crystal, space group, case, functional, substitution energy E_sub [eV]
Rh5Ge7, "I4mm, no. 107", "arsenic replacing germanium (As(Ge)) (site 1 of 3), 1 out of 21", DFT (PBEsol), -0.1